rev-vdW-DF2 on r2SCAN+rVV10 geometries run on borophosphosilicate glass with three B and two P to 14 Si (modelled as Si28B6P4O75), reaction B-O + H2S → B-SH + H-O of one molecule with one B-O bond, at one 1.35 Å bond picked as typical, with the attacked B bonded to 3 O, and the leaving O to 1 B and 1 Si at an angle of 142° to the bond (remark: barely checked against measurements; the glass is a bond-switching model; probably about 0.2 eV too low, to judge by coupled cluster on molecules) finished: relative TS energy ΔETS (w.r.t. the gas-phase reactant and guest-free glass) = 1.78 eV, Ea (from the molecule's lowest state next to the bond) = 1.86 eV
r2SCAN+rVV10 run on non-crystalline La₂Si₂O₇, reaction Si-O + NH3 → Si-NH2 + H-O of one molecule with one Si-O bond, lowest found in a search over such bonds (remark: barely checked against measurements; a learned potential made the glass; probably about 0.2 eV too low, to judge by coupled cluster on molecules; the search is unsure in glasses with a metal; includes a lasting rearrangement of the glass) finished: relative TS energy ΔETS (w.r.t. the gas-phase reactant and guest-free glass) = 0.39 eV
r2SCAN+rVV10 run on a-Si:H with C_H = 10 at.% (simulation cell: H₁₂Si₁₀₈), reaction Si-Si + CH3OH → Si-OCH3 + H-Si of one molecule with one Si-Si bond, at one 2.45 Å bond picked for a low transition state, with the attacked Si bonded to 1 H and 3 Si, and the leaving Si to 4 Si at angles of 109°, 119° and 122° to the bond (remark: barely checked against measurements; a learned potential made the glass; some cells of the glass have a lower form; probably about 0.2 eV too low, to judge by coupled cluster on molecules) finished: relative TS energy ΔETS (w.r.t. the gas-phase reactant and guest-free glass) = 0.64 eV
r2SCAN+rVV10 run on clean Si(111)-(2×2) adatom reconstruction, reaction Sb(CH3)3(g) → Sb(CH3)2* + CH3* (dissociative adsorption; Sb(CH3)2 goes to the Si rest atom and CH3 to the Si adatom) at an adatom and the nearest rest atom (bare Si and bare Si), 1.54 nm² cell (remark: this method missed its lab check on barriers; a spin crossing wasn't calculated; the path was followed in a higher electronic state) finished: transition-state energy relative to the separated reactants = -0.11 eV, Ea,rev = 2.49 eV
r2SCAN on r2SCAN+rVV10 geometries run on hydrogenated amorphous silicon carbide (SiC:H) with 42% H (modelled as Si40C44H60), reaction Si-CH3 + H2S → Si-SH + CH4 of one molecule with one Si-CH3 bond, at one 1.89 Å bond picked for a low product, with the attacked Si bonded to 4 C, and the leaving C to 3 H and 1 Si at angles of 104°, 109° and 122° to the bond (remark: barely checked against measurements; the glass is a bond-switching model; probably about 0.2 eV too low, to judge by coupled cluster on molecules; the highest of 2 saddles) finished: relative TS energy ΔETS (w.r.t. the gas-phase reactant and guest-free glass) = 2.33 eV, Ea (from the molecule's lowest state next to the bond) = 2.03 eV
PBE0-D3(BJ) on r2SCAN+rVV10 geometries run on hydrogenated amorphous silicon carbon nitride (SiCN:H) with 21 at.% H (model composition Si₄₆N₃₂C₂₆H₂₈), reaction Si-H + HBr → Si-Br + H2 of one molecule with one Si-H bond, at one 1.5 Å bond picked as typical, with the attacked Si bonded to H at 1.50, C at 1.82, C at 1.84 and C at 1.88 Å, and the leaving H to 1 Si (remark: barely checked against measurements; the glass is a bond-switching model; other bonds change too; this glass's gap and easiest reactions may be those of defects; probably about 0.2 eV too low, to judge by coupled cluster on molecules) finished: relative TS energy ΔETS (w.r.t. the gas-phase reactant and guest-free glass) = 1.30 eV, Ea (from the molecule's lowest state next to the bond) = 0.46 eV
rev-vdW-DF2//r2SCAN+rVV10 run on amorphous Si3N4 with 4.3 NH2 and 4.3 NH per nm², etch step (*N)2(*NH)SiF + HF(g) + HF(g) → (*N)2SiF2 + *NH2 + HF(g) (HF breaking the Si-N back bond (to *NH), with a second HF as the proton's relay), at the Si that starts bonded to F at 1.61, N at 1.70, N at 1.78 and N at 1.82 Å, whose 1.70 Å bond breaks, 1.16 nm² cell (remark: r2SCAN+rVV10 missed its lab check on barriers; a higher saddle may lie on the way; its edge-sharing tetrahedra may be unusually reactive; one patch of a glass that a learned potential made; one site of one small amorphous model; the path runs on past a lower adduct; the saddle covers only a later part of the step; the surface is metastable, as it has a lower form) finished: transition-state energy relative to the separated reactants = 0.66 eV
r2SCAN+rVV10 run on phosphosilicate glass (PSG) with P:Si = 1:8 (Si₃₂P₄O₇₄ model), reaction P=O + HCl → P(Cl)-OH of one molecule with one P=O bond, at one 1.45 Å bond picked as typical, with the attacked P bonded to O at 1.45, O at 1.55, O at 1.55 and O at 1.59 Å, and the double bond's O to 1 P (remark: barely checked against measurements; the glass is a bond-switching model; probably about 0.2 eV too low, to judge by coupled cluster on molecules) finished: relative TS energy ΔETS (w.r.t. the gas-phase reactant and guest-free glass) = 1.16 eV, Ea (from the molecule's lowest state next to the bond) = 1.51 eV
PBE0-D3(BJ) on r2SCAN+rVV10 geometries run on non-crystalline Y₂Si₂O₇, reaction Si-O + NH3 → Si-NH2 + H-O of one molecule with one Si-O bond, at one 1.61 Å bond picked for a low transition state, with the attacked Si bonded to 4 O, and the leaving O to 1 Si and 2 Y at angles of 120° and 130° to the bond (remark: barely checked against measurements; a learned potential made the glass; other bonds change too; probably about 0.2 eV too low, to judge by coupled cluster on molecules; the search is unsure in glasses with a metal; the attacked bond doesn't fully break; a higher saddle may lie on the way) finished: relative TS energy ΔETS (w.r.t. the gas-phase reactant and guest-free glass) = 0.67 eV
rev-vdW-DF2 on r2SCAN+rVV10 geometries run on non-crystalline As₂Se₃, reaction As-Se + HF → As-F + H-Se of one molecule with one As-Se bond, mean over 3 typical bonds (remark: barely checked against measurements; a learned potential made the glass; probably about 0.2 eV too low, to judge by coupled cluster on molecules; at some sites a higher saddle may lie on the way) finished: relative TS energy ΔETS (w.r.t. the gas-phase reactant and guest-free glass) = 0.88 eV, Ea (from the molecule's lowest state next to the bond) = 1.22 eV
rev-vdW-DF2 on r2SCAN+rVV10 geometries run on non-crystalline WO₃, reaction W-O + H2O → W-OH + H-O of one molecule with one W-O bond, at one 1.94 Å bond picked as typical, with the attacked W bonded to 6 O, and the leaving O to 2 W at an angle of 121° to the bond (remark: barely checked against measurements; a learned potential made the glass; its cells are open ones, with large voids; probably about 0.2 eV too low, to judge by coupled cluster on molecules; the search is unsure in glasses with a metal; the highest of 2 saddles; a higher saddle may lie on the way) finished: relative TS energy ΔETS (w.r.t. the gas-phase reactant and guest-free glass) = 0.54 eV
r2SCAN on r2SCAN+rVV10 geometries run on non-crystalline GeS₂, reaction S-S + HBr → S-Br + H-S of one molecule with one S-S bond, at one 2.06 Å bond picked for a low product, with the attacked S bonded to 1 S and 1 Ge, and the leaving S to 1 S and 1 Ge at an angle of 114° to the bond (remark: barely checked against measurements; a learned potential made the glass; probably about 0.2 eV too low, to judge by coupled cluster on molecules) finished: relative TS energy ΔETS (w.r.t. the gas-phase reactant and guest-free glass) = 1.56 eV, Ea (from the molecule's lowest state next to the bond) = 1.80 eV
PBE0-D3(BJ) on r2SCAN+rVV10 geometries run on non-crystalline Zr₂Al₂O₇, reaction Al-O + H2 → Al-H + H-O of one molecule with one Al-O bond, at one 1.86 Å bond picked for a low transition state, with the attacked Al bonded to 5 O, and the leaving O to 2 Al and 2 Zr at angles of 90°, 132° and 140° to the bond (remark: barely checked against measurements; a learned potential made the glass; probably about 0.2 eV too low, to judge by coupled cluster on molecules; the search is unsure in glasses with a metal) finished: relative TS energy ΔETS (w.r.t. the gas-phase reactant and guest-free glass) = 1.12 eV, Ea (from the molecule's lowest state next to the bond) = 0.33 eV
HSE06-D3(BJ)//r2SCAN+rVV10 run on uncovered rutile SnO₂(110), reaction Hf(NMe2)4 → Hf(NMe2)3* + NMe2* (dissociative adsorption), 1.29 nm² cell (remark: r2SCAN+rVV10 missed its lab check on barriers; a higher saddle may lie on the way; charge probably enters the slab's conduction band, so it's sensitive to the k-mesh and method; its electronic state is in doubt; sensitive to the slab's thickness; the saddle covers only a later part of the step) finished: transition-state energy relative to the separated reactants = -3.36 eV
HSE06-D3(BJ)//r2SCAN+rVV10 run on 3C-SiC(001)-2×1, otherwise covered with H, reaction SiH2(g) + CH3* → CH2(SiH3)* (insertion in a surface bond) at a surface Si atom, a neighbouring Si bears H, 1.52 nm² cell (remark: not checked against measurements; a structure isn't fully relaxed) finished: transition-state energy relative to the separated reactants = 0.25 eV
r2SCAN+rVV10 run on hydrogen-free silicon oxycarbide glass with 9 atomic percent carbon (simulated as Si₄₂C₁₀O₆₄), reaction Si-C + HBr → Si-Br + H-C of one molecule with one Si-C bond, lowest found in a search over such bonds (remark: barely checked against measurements; the glass is a bond-switching model; probably about 0.2 eV too low, to judge by coupled cluster on molecules; the molecule may have easier ways to react) finished: relative TS energy ΔETS (w.r.t. the gas-phase reactant and guest-free glass) = 1.09 eV